Relaxed structures from a DFT study of Si on Ga's site at the Ga core of the Lomer edge dislocation in GaAs (F-43m)

They can include metastable forms and reference structures, such as a clean host or a free molecule. Learned potentials proposed many of the starting structures, and made any amorphous part.

The defect in the dipole's cell (As280Ga279Si, net moment 1 μB), relaxed in r2SCAN:
560
Lattice="19.9079 -20.1493 -2.0116 19.9108 20.1493 1.9971 0 0 16.0337" pbc="T T T"
As 10.615 -5.337 -0.05
Ga 19.949 -18.001 -0.008
As 22.046 -16.565 -0.01
As 18.08 -16.499 -0.007
Ga 24.437 -12.288 -0.01
Ga 20.449 -12.246 -0.007
Ga 16.55 -12.143 -0.005
Ga 12.633 -11.985 -0.005
As 26.512 -10.891 -0.011
As 18.536 -10.755 -0.006
As 22.461 -10.811 -0.008
As 10.615 -10.68 -0.003
As 14.638 -10.68 -0.004
Ga 8.612 -6.671 -0.026
Ga 12.618 -6.671 -0.027
Ga 16.517 -6.572 -0.004
Ga 20.379 -6.476 -0.008
Ga 24.39 -6.467 -0.01
Ga 28.479 -6.386 -0.011
Ga 32.572 -6.387 -0.012
As 6.712 -5.226 0.006
As 14.52 -5.228 0.004
As 18.362 -5.036 -0.007
As 22.325 -5.026 -0.009
As 26.365 -4.976 -0.009
As 34.685 -4.976 -0.014
As 30.525 -4.866 -0.011
Ga 9.401 -1.238 0.015
Ga 11.829 -1.238 0.015
Ga 5.547 -0.822 0.003
Ga 15.684 -0.821 -0.001
Ga 1.536 -0.74 0
Ga 19.695 -0.74 -0.007
Ga 23.732 -0.697 -0.008
Ga 37.319 -0.696 -0.015
Ga 27.806 -0.624 -0.011
Ga 33.245 -0.624 -0.012
As 19.551 -19.4 1.996
Ga 18.3 -15.088 1.998
Ga 22.26 -15.142 1.995
As 20.336 -13.667 1.997
As 24.35 -13.744 1.993
As 16.477 -13.517 1.999
Ga 18.538 -9.362 1.998
Ga 22.465 -9.366 1.996
Ga 26.505 -9.4 1.993
Ga 10.615 -9.334 1.996
Ga 14.622 -9.321 1.99
As 8.618 -7.999 1.99
As 12.612 -7.999 1.988
As 16.582 -7.935 2.001
As 20.476 -7.9 1.996
As 24.471 -7.929 1.995
As 28.509 -7.884 1.993
Ga 10.616 -4.006 2.003
Ga 6.83 -3.861 2.01
Ga 14.402 -3.862 2.007
Ga 18.172 -3.625 1.999
Ga 22.139 -3.594 1.996
Ga 26.23 -3.518 1.995
Ga 34.82 -3.518 1.991
Ga 30.526 -3.367 1.993
As 8.78 -2.512 2.006
As 12.451 -2.513 2.007
As 5.111 -2.213 2.005
As 16.12 -2.212 2.001
As 20.055 -2.144 1.997
As 24.064 -2.116 1.997
As 36.986 -2.115 1.989
As 28.223 -2.016 1.993
As 32.827 -2.017 1.992
Ga 8.192 1.903 2.001
Ga 13.04 1.903 1.999
Ga 4.055 2.099 2.004
Ga 17.176 2.099 1.997
Ga 21.191 2.148 1.997
Ga 25.116 2.211 1.995
Ga 35.935 2.212 1.991
Ga 28.791 2.676 1.995
Ga 32.261 2.676 1.991
As 10.616 3.102 1.999
As 6.247 3.459 1.998
As 14.984 3.459 1.995
As 19.095 3.583 1.998
As 23.06 3.649 1.996
As 26.768 3.931 1.995
As 34.283 3.931 1.991
As 30.526 4.274 1.993
Ga 8.602 7.717 2.001
Ga 12.631 7.717 2
Ga 16.705 7.861 1.999
Ga 20.692 7.903 1.997
Ga 24.591 8.006 1.997
Ga 28.508 8.164 1.994
As 10.616 9.239 2
As 14.629 9.258 2
As 18.68 9.338 1.998
As 22.605 9.395 1.997
As 26.502 9.469 1.997
Ga 24.626 13.578 1.997
Ga 16.753 13.682 1.998
Ga 20.762 13.673 1.997
As 18.817 15.124 1.998
As 22.779 15.113 1.996
Ga 19.947 -17.999 4.001
As 22.044 -16.564 3.999
As 18.078 -16.498 4.003
Ga 24.437 -12.291 3.998
Ga 20.448 -12.246 4.001
Ga 16.543 -12.134 3.999
Ga 12.631 -11.978 4.002
As 26.512 -10.892 3.997
As 18.535 -10.753 4.002
As 22.461 -10.812 4
As 10.615 -10.67 4.003
As 14.632 -10.667 3.997
Ga 8.628 -6.671 4.005
Ga 12.602 -6.671 4.003
Ga 16.508 -6.564 4.004
Ga 20.379 -6.476 4.001
Ga 24.39 -6.467 3.999
Ga 28.479 -6.386 3.998
Ga 32.572 -6.387 3.996
As 10.615 -5.363 3.994
As 6.721 -5.225 4.008
As 14.51 -5.226 4.006
As 18.363 -5.037 4.002
As 22.326 -5.027 4
As 26.365 -4.976 3.999
As 34.684 -4.976 3.995
As 30.525 -4.866 3.997
Ga 9.398 -1.233 4.012
Ga 11.833 -1.234 4.012
Ga 5.546 -0.819 4.009
Ga 15.684 -0.819 4.005
Ga 1.534 -0.739 4.009
Ga 19.697 -0.739 4.002
Ga 23.734 -0.696 4.001
Ga 37.317 -0.696 3.994
Ga 27.807 -0.623 3.998
Ga 33.243 -0.623 3.996
As 7.747 0.528 4.007
As 13.483 0.528 4.005
As 3.674 0.697 4.008
As 17.556 0.698 4.001
As 21.589 0.749 4.002
As 25.617 0.831 4
As 35.435 0.831 3.995
As 29.281 1.34 3.999
As 31.77 1.34 3.996
Ga 10.616 4.633 4.005
Ga 6.408 4.906 4.004
Ga 14.824 4.905 4.001
Ga 18.881 5.007 4.002
Ga 22.841 5.061 4.001
Ga 26.677 5.302 3.999
Ga 34.374 5.303 3.996
Ga 30.526 5.572 3.997
As 8.584 6.209 4.004
As 12.649 6.209 4.003
As 16.79 6.405 4.002
As 20.805 6.482 4.001
As 24.664 6.632 4.001
As 28.516 6.834 3.999
As 32.536 6.835 3.998
Ga 10.617 10.745 4.005
Ga 14.637 10.749 4.004
Ga 18.677 10.783 4.002
Ga 22.604 10.787 4.001
Ga 26.519 10.828 3.991
As 16.67 12.22 4.003
As 20.665 12.249 4.001
As 24.559 12.215 4.001
As 12.632 12.265 4.004
Ga 22.97 16.524 4.002
Ga 19.003 16.555 4.003
As 21.087 18.005 4.001
As 19.551 -19.4 6.004
Ga 18.296 -15.082 6.006
Ga 22.259 -15.142 6.004
As 20.335 -13.666 6.005
As 24.349 -13.744 6.004
As 16.473 -13.509 6.006
Ga 18.537 -9.36 6.005
Ga 22.465 -9.366 6.004
Ga 26.505 -9.4 6.001
Ga 10.615 -9.33 6.008
Ga 14.628 -9.329 6.007
As 8.607 -8.013 6.01
As 12.622 -8.012 6.008
As 16.582 -7.933 6.007
As 20.477 -7.9 6.005
As 24.471 -7.929 6.003
As 28.51 -7.884 6.001
Ga 10.615 -4.027 6.01
Ga 6.836 -3.86 6.01
Ga 14.395 -3.86 6.008
Ga 18.17 -3.623 6.006
Ga 22.139 -3.594 6.004
Ga 26.231 -3.518 6.003
Ga 34.819 -3.518 5.999
Ga 30.526 -3.367 6.001
As 8.789 -2.516 6.009
As 12.442 -2.518 6.009
As 5.113 -2.213 6.011
As 16.117 -2.213 6.006
As 20.054 -2.145 6.005
As 24.064 -2.116 6.005
As 36.986 -2.116 5.997
As 28.223 -2.017 6.002
As 32.826 -2.017 6
Ga 8.186 1.913 6.01
Ga 13.046 1.913 6.008
Ga 4.053 2.1 6.012
Ga 17.179 2.101 6.006
Ga 21.193 2.149 6.007
Ga 25.118 2.212 6.004
Ga 35.934 2.213 6
Ga 28.792 2.677 6.004
Ga 32.26 2.677 6
As 10.616 3.104 6.009
As 6.242 3.465 6.01
As 14.989 3.465 6.007
As 19.097 3.585 6.007
As 23.062 3.651 6.006
As 26.769 3.933 6.004
As 34.283 3.933 6.001
As 30.526 4.275 6.002
Ga 8.602 7.715 6.009
Ga 12.631 7.715 6.008
Ga 16.704 7.858 6.007
Ga 20.693 7.903 6.005
Ga 24.598 8.015 6.001
Ga 28.51 8.171 6.001
As 10.616 9.238 6.009
As 14.629 9.257 6.008
As 18.68 9.336 6.006
As 22.606 9.396 6.005
As 26.508 9.482 5.997
Ga 24.634 13.586 6.004
Ga 16.752 13.682 6.007
Ga 20.762 13.673 6.006
As 18.815 15.123 6.006
As 22.778 15.112 6.005
Ga 19.948 -18 8.008
As 22.045 -16.565 8.008
As 18.079 -16.498 8.008
Ga 24.436 -12.287 8.007
Ga 20.447 -12.245 8.009
Ga 16.543 -12.134 8.013
Ga 12.631 -11.977 8.013
As 26.512 -10.89 8.006
As 18.534 -10.753 8.009
As 22.46 -10.81 8.008
As 10.615 -10.669 8.014
As 14.632 -10.667 8.017
Ga 8.629 -6.671 8.014
Ga 12.602 -6.67 8.012
Ga 16.508 -6.564 8.01
Ga 20.379 -6.476 8.008
Ga 24.39 -6.468 8.007
Ga 28.479 -6.386 8.006
Ga 32.572 -6.387 8.005
As 10.615 -5.362 8.026
As 6.721 -5.225 8.012
As 14.51 -5.226 8.01
As 18.363 -5.037 8.009
As 22.326 -5.027 8.008
As 26.365 -4.976 8.008
As 34.684 -4.976 8.003
As 30.525 -4.866 8.005
Ga 9.398 -1.233 8.006
Ga 11.833 -1.235 8.007
Ga 5.546 -0.82 8.012
Ga 15.684 -0.819 8.008
Ga 1.534 -0.74 8.016
Ga 19.697 -0.739 8.009
Ga 23.734 -0.697 8.009
Ga 37.317 -0.696 8.002
Ga 27.807 -0.623 8.006
Ga 33.243 -0.623 8.005
As 7.747 0.527 8.014
As 13.483 0.528 8.011
As 3.674 0.697 8.016
As 17.556 0.698 8.009
As 21.589 0.748 8.01
As 25.617 0.83 8.008
As 35.435 0.831 8.003
As 29.282 1.339 8.007
As 31.77 1.34 8.004
Ga 10.616 4.633 8.013
Ga 6.408 4.906 8.017
Ga 14.825 4.905 8.014
Ga 18.882 5.007 8.011
Ga 22.845 5.066 8.009
Ga 26.679 5.306 8.008
Ga 34.373 5.307 8.004
Ga 30.526 5.576 8.005
As 8.583 6.209 8.014
As 12.649 6.209 8.013
As 16.791 6.405 8.014
As 20.806 6.483 8.009
As 24.668 6.64 8.008
As 28.517 6.84 8.006
As 32.535 6.841 8.005
Ga 10.617 10.745 8.012
Ga 14.637 10.749 8.012
Ga 18.676 10.783 8.01
Ga 22.604 10.79 8.009
Ga 26.513 10.819 8.007
As 16.67 12.22 8.011
As 20.664 12.249 8.009
As 24.559 12.216 8.008
As 12.632 12.265 8.012
Ga 22.971 16.526 8.009
Ga 19.003 16.555 8.01
As 21.087 18.004 8.009
As 19.553 -19.4 10.013
Ga 18.299 -15.088 10.013
Ga 22.26 -15.141 10.011
As 20.335 -13.666 10.013
As 24.349 -13.741 10.011
As 16.477 -13.517 10.013
Ga 18.538 -9.362 10.014
Ga 22.464 -9.365 10.013
Ga 26.505 -9.4 10.01
Ga 10.615 -9.333 10.021
Ga 14.622 -9.321 10.024
As 8.618 -7.999 10.03
As 12.612 -7.999 10.028
As 16.582 -7.934 10.013
As 20.476 -7.899 10.013
As 24.471 -7.929 10.012
As 28.509 -7.884 10.01
Ga 10.616 -4.006 10.019
Ga 6.831 -3.862 10.011
Ga 14.402 -3.862 10.009
Ga 18.172 -3.625 10.012
Ga 22.139 -3.595 10.012
Ga 26.23 -3.518 10.012
Ga 34.82 -3.518 10.007
Ga 30.526 -3.367 10.009
As 8.781 -2.512 10.011
As 12.451 -2.514 10.012
As 5.111 -2.213 10.017
As 16.119 -2.212 10.012
As 20.054 -2.145 10.013
As 24.064 -2.116 10.013
As 36.986 -2.116 10.006
As 28.223 -2.017 10.01
As 32.827 -2.017 10.009
Ga 8.191 1.903 10.02
Ga 13.04 1.903 10.017
Ga 4.055 2.099 10.02
Ga 17.177 2.099 10.014
Ga 21.192 2.149 10.013
Ga 25.117 2.212 10.011
Ga 35.934 2.213 10.007
Ga 28.791 2.677 10.011
Ga 32.26 2.677 10.007
As 10.616 3.102 10.019
As 6.247 3.459 10.023
As 14.984 3.459 10.02
As 19.095 3.584 10.016
As 23.061 3.65 10.012
As 26.768 3.932 10.011
As 34.283 3.933 10.007
As 30.526 4.275 10.008
Ga 8.602 7.717 10.017
Ga 12.631 7.717 10.016
Ga 16.706 7.861 10.016
Ga 20.694 7.904 10.013
Ga 24.598 8.015 10.015
Ga 28.51 8.171 10.012
As 10.616 9.239 10.017
As 14.629 9.258 10.017
As 18.681 9.338 10.014
As 22.607 9.396 10.012
As 26.509 9.482 10.017
Ga 24.634 13.586 10.011
Ga 16.752 13.682 10.015
Ga 20.762 13.673 10.013
As 18.815 15.123 10.014
As 22.778 15.112 10.012
Ga 19.949 -18 12.017
As 22.045 -16.564 12.016
As 18.08 -16.499 12.018
Ga 24.437 -12.288 12.015
Ga 20.449 -12.246 12.017
Ga 16.549 -12.143 12.017
Ga 12.633 -11.985 12.02
As 26.512 -10.89 12.014
As 18.536 -10.754 12.018
As 22.461 -10.811 12.017
As 10.615 -10.68 12.02
As 14.638 -10.68 12.018
Ga 8.614 -6.671 12.045
Ga 12.618 -6.671 12.043
Ga 16.517 -6.572 12.018
Ga 20.379 -6.476 12.018
Ga 24.389 -6.467 12.016
Ga 28.479 -6.386 12.014
Ga 32.572 -6.386 12.013
As 6.712 -5.227 12.015
As 14.519 -5.228 12.013
As 18.362 -5.036 12.018
As 22.325 -5.026 12.017
As 26.365 -4.976 12.016
As 34.685 -4.976 12.011
As 30.525 -4.866 12.013
Ga 9.402 -1.238 12.004
Ga 11.83 -1.238 12.003
Ga 5.546 -0.822 12.018
Ga 15.685 -0.821 12.014
Ga 1.536 -0.739 12.024
Ga 19.695 -0.739 12.017
Ga 23.732 -0.696 12.017
Ga 37.319 -0.696 12.01
Ga 27.806 -0.623 12.014
Ga 33.245 -0.623 12.013
As 7.749 0.519 12.034
As 13.482 0.52 12.032
As 3.676 0.697 12.026
As 17.555 0.697 12.019
As 21.587 0.748 12.018
As 25.616 0.83 12.016
As 35.436 0.831 12.011
As 29.281 1.339 12.015
As 31.77 1.339 12.011
Ga 10.616 4.636 12.02
Ga 6.407 4.91 12.022
Ga 14.826 4.91 12.019
Ga 18.881 5.007 12.019
Ga 22.841 5.061 12.016
Ga 26.678 5.302 12.015
Ga 34.374 5.303 12.012
Ga 30.526 5.572 12.013
As 8.583 6.211 12.022
As 12.649 6.211 12.021
As 16.792 6.407 12.02
As 20.805 6.483 12.017
As 24.664 6.632 12.015
As 28.516 6.835 12.014
As 32.536 6.835 12.012
Ga 10.617 10.746 12.021
Ga 14.637 10.749 12.021
Ga 18.677 10.784 12.019
Ga 22.604 10.787 12.017
Ga 26.519 10.827 12.024
As 16.671 12.22 12.019
As 20.665 12.249 12.018
As 24.559 12.215 12.014
As 12.632 12.265 12.021
Ga 22.97 16.524 12.015
Ga 19.003 16.555 12.018
As 21.087 18.005 12.017
As 10.615 -5.335 12.073
As 19.553 -19.401 14.021
Ga 18.3 -15.088 14.022
Ga 22.26 -15.142 14.02
As 20.336 -13.666 14.022
As 24.349 -13.742 14.019
As 16.477 -13.516 14.023
Ga 18.541 -9.364 14.022
Ga 22.466 -9.366 14.021
Ga 26.506 -9.4 14.019
Ga 10.615 -9.346 14.026
Ga 14.641 -9.343 14.024
As 8.602 -8.033 14.026
As 12.628 -8.032 14.025
As 16.585 -7.936 14.023
As 20.478 -7.9 14.022
As 24.472 -7.929 14.02
As 28.51 -7.884 14.019
Si 10.618 -4.026 14.029
Ga 6.833 -3.893 14.026
Ga 14.4 -3.894 14.025
Ga 18.153 -3.626 14.022
Ga 22.13 -3.595 14.021
Ga 26.227 -3.518 14.02
Ga 34.823 -3.518 14.016
Ga 30.526 -3.368 14.018
As 8.828 -2.565 14.026
As 12.406 -2.565 14.026
As 5.143 -2.212 14.028
As 16.088 -2.212 14.023
As 20.039 -2.146 14.022
As 24.057 -2.117 14.022
As 36.993 -2.116 14.014
As 28.22 -2.017 14.019
As 32.829 -2.017 14.017
Ga 8.19 1.918 14.027
Ga 13.041 1.918 14.025
Ga 4.055 2.101 14.029
Ga 17.177 2.101 14.022
Ga 21.192 2.148 14.022
Ga 25.116 2.211 14.02
Ga 35.935 2.212 14.016
Ga 28.791 2.676 14.02
Ga 32.261 2.675 14.016
As 10.616 3.108 14.026
As 6.244 3.466 14.027
As 14.988 3.466 14.024
As 19.095 3.584 14.023
As 23.06 3.649 14.021
As 26.768 3.931 14.019
As 34.283 3.931 14.016
As 30.526 4.274 14.017
Ga 8.603 7.718 14.026
Ga 12.63 7.718 14.025
Ga 16.704 7.861 14.024
Ga 20.692 7.903 14.022
Ga 24.591 8.006 14.019
Ga 28.508 8.164 14.019
As 10.616 9.24 14.025
As 14.629 9.259 14.025
As 18.68 9.338 14.023
As 22.605 9.395 14.021
As 26.502 9.469 14.018
Ga 24.625 13.577 14.019
Ga 16.753 13.682 14.024
Ga 20.762 13.673 14.023
As 18.817 15.123 14.023
As 22.779 15.113 14.021
As 7.749 0.52 16.02
As 13.481 0.52 16.018
As 3.676 0.697 16.032
As 17.554 0.697 16.025
As 21.587 0.748 16.026
As 25.615 0.83 16.024
As 35.436 0.831 16.02
As 29.281 1.339 16.024
As 31.77 1.339 16.02
Ga 10.616 4.636 16.032
Ga 6.407 4.91 16.032
Ga 14.825 4.91 16.029
Ga 18.881 5.007 16.028
Ga 22.841 5.061 16.025
Ga 26.677 5.301 16.024
Ga 34.375 5.302 16.02
Ga 30.526 5.571 16.022
As 8.583 6.211 16.03
As 12.649 6.211 16.029
As 16.792 6.407 16.029
As 20.805 6.483 16.026
As 24.664 6.632 16.025
As 28.516 6.832 16.023
As 32.536 6.833 16.021
Ga 10.617 10.746 16.03
Ga 14.636 10.749 16.029
Ga 18.676 10.783 16.027
Ga 22.601 10.786 16.026
Ga 26.501 10.806 16.024
As 16.67 12.22 16.028
As 20.663 12.249 16.026
As 24.556 12.213 16.025
As 12.632 12.265 16.029
Ga 22.989 16.523 16.026
Ga 19.012 16.555 16.027
As 21.103 18.004 16.026
